Computed values

magnesium orthosilicate [P-3m1], O vacancy (V_O), Wyckoff 6i, at 0.19 0.81 0.22 in direct coordinates
functional: DD-RSH-CAM
remark: further charges may be stable
E(2+/0) - E_VBM: 5.32 eV
E_CBM - E(2+/0): 3.79 eV

Ga2Te5 [I4/m], I on Te's site, site 8h at 0.19 0.33 0
functional: r²SCAN+rVV10 with HSE06 band edges
remark: further charges may be stable
E(+/0) - E_VBM: 1.51 eV

Cu2S3SeSnZn [P1], N on the Se site (N_Se)
functional: HSE06
E(0/-) - E_VBM: 0.27 eV
E_CBM - E(0/-): 0.89 eV

GaAl3O6 [P-1], Mg on Ga's site
functional: DD-RSH-CAM
remark: further charges may be stable
E(+/0) - E_VBM: 1.85 eV
E_CBM - E(+/0): 5.96 eV

C3Sc4 [I-43d], Al on the C site (Al_C)
functional: HSE06
E(+/0) - E_VBM: 0.03 eV
E_CBM - E(+/0): 0.98 eV
E(0/-) - E_VBM: 0.17 eV
E_CBM - E(0/-): 0.84 eV

schafarzikite-type zinc antimonite, Te on the Sb site (Te_Sb)
functional: r²SCAN with HSE06 band edges
remark: further charges may be stable
E(+/-) - E_VBM: 2.72 eV
E_CBM - E(+/-): 0.91 eV

aluminum molybdate [Pbcn], Al self-interstitial (Al_i)
functional: r²SCAN with HSE06 band edges
E(2+/+) - E_VBM: 3.59 eV
E_CBM - E(2+/+): 1.69 eV
E(+/0) - E_VBM: 4.08 eV
E_CBM - E(+/0): 1.20 eV

orthorhombic barium disilicate, C on the O site (C_O), 4c (0.34, 0.25, 0.04)
functional: r²SCAN with HSE06 band edges
remark: further charges may be stable
E(2+/0) - E_VBM: 0.96 eV

SrMgSi [Pnma], Si vacancy
functional: DD-RSH-CAM
remark: further charges may be stable
E(2+/+) - E_VBM: 0.12 eV
E_CBM - E(2+/+): 0.15 eV

arsenopyrite-type RuSSb, Sb vacancy (V_Sb)
functional: HSE06
remark: further charges may be stable
E(2+/+) - E_VBM: 0.24 eV
E_CBM - E(2+/+): 1.30 eV
E(+/-) - E_VBM: 0.50 eV
E_CBM - E(+/-): 1.04 eV
E(-/2-) - E_VBM: 1.13 eV
E_CBM - E(-/2-): 0.42 eV

As2SeTe2 [R-3m], Se vacancy (V_Se)
functional: HSE06
remark: further charges may be stable
E(2+/0) - E_VBM: 0.56 eV
E_CBM - E(2+/0): 0.26 eV

gallium niobate [C2/m], Ga antisite on the Nb site (Ga_Nb)
functional: r²SCAN with HSE06 band edges
E(2+/+) - E_VBM: 0.87 eV
E_CBM - E(2+/+): 4.25 eV

ordered Hf0.5Ti0.5O2 [P2/c], Cr on the Hf site (Cr_Hf)
functional: r²SCAN with HSE06 band edges
remark: further charges may be stable
E(2+/+) - E_VBM: 1.33 eV
E_CBM - E(2+/+): 3.50 eV

glassy N57.14Si42.86, Ru on the Si site (Ru_Si), mean across sites
functional: HSE06
remark: this method failed its lab check in oxides; a learned potential made the glass; the carrier often lies away from the defect
E(2+/+) - E_VBM: 0.19 eV
E_CBM - E(2+/+): 4.02 eV

diamond cubic Si [Fd-3m], Al on Si's site next to B on Si's site
functional: r2SCAN
E(-/2-) - E_VBM: 0.30 eV

BCa3O3Sb [P63/mmc], B vacancy (V_B)
functional: HSE06
E(-/2-) - E_VBM: 0.86 eV
E_CBM - E(-/2-): 2.04 eV

Na2O11Ta4 [R-3c], O self-interstitial (O_i)
functional: r²SCAN with HSE06 band edges
remark: further charges may be stable
E(3+/2+) - E_VBM: 0.71 eV

beta-gallia, vacancy–Hf complex (V_O–Hf_Ga)
functional: r2SCAN
remark: at or just beyond a band edge in HSE06
E(+/0) - E_VBM: 3.35 eV

ZrO2 [Pca21], interstitial Mn
functional: r²SCAN with HSE06 band edges
E(0/-) - E_VBM: 4.21 eV
E_CBM - E(0/-): 1.28 eV
E(-/2-) - E_VBM: 4.99 eV
E_CBM - E(-/2-): 0.50 eV

4H-silicon carbide, As on the Si site (As_Si), Wyck. 2a, frac. coords. 0 0 0
functional: HSE06
remark: further charges may be stable
E(+/0) - E_VBM: 3.09 eV
observed: SiC (4H, P63mc): defect level below the conduction band 67 meV (for As, donor, hexagonal site, Hall effect)

Ba2CaUO6 [C2/m], O vacancy, site 8j at 0.04 0.26 0.31
functional: DD-RSH-CAM
remark: further charges may be stable
E(2+/+) - E_VBM: 2.55 eV
E_CBM - E(2+/+): 3.31 eV
E(+/0) - E_VBM: 4.03 eV
E_CBM - E(+/0): 1.82 eV

double perovskite InNbO6Sr2 [P21/c], W on the Nb site (W_Nb)
functional: r²SCAN with HSE06 band edges
E(+/0) - E_VBM: 4.21 eV
E_CBM - E(+/0): 1.07 eV
E(0/-) - E_VBM: 4.77 eV
E_CBM - E(0/-): 0.50 eV

GaMg2N4P [Pmn21], Ga self-interstitial (Ga_i)
functional: r²SCAN with HSE06 band edges
E(3+/+) - E_VBM: 2.13 eV
E_CBM - E(3+/+): 1.92 eV

sulvanite Cu3NbTe4 [P-43m], vanadium on the Nb site
functional: DD-RSH-CAM
E(0/-) - E_VBM: 0.40 eV
E_CBM - E(0/-): 1.23 eV
E(-/2-) - E_VBM: 1.08 eV
E_CBM - E(-/2-): 0.55 eV

Na2PtSe2 [Cmc21], As on the Se site (As_Se), Wyck. 4a, frac. coords. 0 0.22 0.5
functional: HSE06
E(0/-) - E_VBM: 1.03 eV
E_CBM - E(0/-): 0.80 eV

Al17O21N3 [P1], C on O's site, site 1a at 0.15 0.9 0.17
functional: r²SCAN with HSE06 band edges
remark: further charges may be stable
E(2+/+) - E_VBM: 0.98 eV
E_CBM - E(2+/+): 4.89 eV
E(+/0) - E_VBM: 1.91 eV
E_CBM - E(+/0): 3.96 eV
E(0/-) - E_VBM: 2.05 eV
E_CBM - E(0/-): 3.82 eV

luzonite-type In0.75Ga0.25As [P-43m], In vacancy (V_In)
functional: HSE06
E(3+/+) - E_VBM: 0.07 eV
E_CBM - E(3+/+): 0.51 eV
E(+/0) - E_VBM: 0.58 eV
E_CBM - E(+/0): 0.00 eV

R-niobia, S on the O site (S_O), Wyckoff 4i, at 0.15 0 0.51 in direct coordinates
functional: r²SCAN with HSE06 band edges
remark: further charges may be stable
E(4+/0) - E_VBM: 2.70 eV
E_CBM - E(4+/0): 1.02 eV

ordered Ge0.25Si0.75 [P-4m2], H interstitial (H_i)
functional: HSE06
E(+/-) - E_VBM: 0.57 eV
E_CBM - E(+/-): 0.36 eV

Sr2ZrO4 [Pbam], Nb on Zr's site
functional: r²SCAN with HSE06 band edges
E(+/0) - E_VBM: 4.05 eV
E_CBM - E(+/0): 1.06 eV

BiRhS [P213], Bi vacancy (V_Bi)
functional: r²SCAN with HSE06 band edges
remark: further charges may be stable
E(0/-) - E_VBM: 0.69 eV
E_CBM - E(0/-): 0.25 eV

Ca5Si2O8(CO3) [P21/c], O vacancy, site 4e at 0.03 0.15 0.62
functional: HSE06
remark: further charges may be stable
E(2+/0) - E_VBM: 3.43 eV
E_CBM - E(2+/0): 2.96 eV